Simulation summary

[HSE06+D3(BJ)] Ca2PbBr6 in C2/m: calculated smallest direct gap = 4.304 eV, shear modulus (Hill average) = 8.94 GPa, Young's modulus (Hill average) = 23.16 GPa, Poisson's ratio (Hill average) = 0.295
[PBEsol] ordered Cd0.8Mg0.2Te in R3m: calculated band gap = 0.9 eV
[HSE06] Cs2TiBr4Cl2 in I4/mmm: calculated band gap = 2.6 eV
[LDA] La5C in R-3m: density of states within about 0.2 eV of the Fermi level = 1.094 states/eV per atom
[PET-MAD-S 1.6 (machine-learned potential)] SrLaIr2P2 in P-3m1: lowest optical phonon at the zone centre (negative if imaginary) = 51.78 cm⁻¹
[r2SCAN] Na2YBiO4 in P2/m: lowest optical phonon at the zone centre (negative if imaginary) = 35.44 cm⁻¹, mean electronic relative permittivity = 4.183, long-wavelength refractive index (mean over directions) = 2.045
[PBEsol] ordered Ta1.5Nb0.5N in P3m1: elastic constant C33 = 451.9 GPa, elastic constant C44 = 124.6 GPa, Drude plasma energy (mean over directions) = 5.969 eV, Drude plasma energy (in the basal plane) = 5.709 eV, Drude plasma energy (along c) = 6.459 eV, resistivity times mean free path, ρλ (mean over directions) = 10.43 10⁻¹⁶ Ω m²
[AM05] Ba2SeH2 in I4/mmm: lowest optical phonon at the zone centre (negative if imaginary) = 70.60 cm⁻¹, mean electronic relative permittivity = 5.350, long-wavelength refractive index (mean over directions) = 2.313, birefringence (extraordinary less ordinary index) = -0.004
[r2SCAN] Rb4RuO4 in C2/m, shear strain of +2.25% between the [100] and [010] directions: largest spin moment on one atom = 1.128 μB, energy relative to the unstrained cell = 0.274 meV/atom, shear stress = 0.182 GPa
[SOGGA] Zn3Ru in P63/mmc: density of states within about 0.2 eV of the Fermi level = 0.422 states/eV per atom
[PET-OMAD-S (machine-learned potential)] Sr2AgGa3 in Pmm2: volume = 25 Å³/atom
[HSE06+D3] InSiS3 in P-31m, +1% biaxial strain in the (0001) plane, other dimensions held (remark: without LO-TO splitting): top optical phonon = 605 cm-1
[r²SCAN+SOC] Mg2Pt3Zn3 in Amm2: density of states within about 0.2 eV of the Fermi level = 0.233 states/eV per atom
[PBEsol] Zr6Al2GaN3 in C2/m: density of states within about 0.4 eV of the Fermi level = 0.371 states/eV per atom, shear modulus (Hill average) = 84.13 GPa, Young's modulus (Hill average) = 212.2 GPa, highest zone-centre vibration of the computed cell = 530.4 cm⁻¹, energy of mixing from Zr2GaN and Zr2AlN in the R-3m structure = 3.288 meV/atom, Poisson's ratio (Hill average) = 0.261
[PET-OMAD-S (machine-learned potential)] MgBe3S2Te2 in Amm2: volume = 20 Å³/atom
[r2SCAN] AlGa2Ge in P4/mmm: energy of formation = 0.2 eV/atom